First-principles data

Calculations on LaAlSeS in Pm with mBEEF (remark: doubtful: the cell and its end members may not have kept one structure) yield an energy of mixing from LaAlSe2 and LaAlS2 in the Pmn21 structure of 9.203 meV/atom.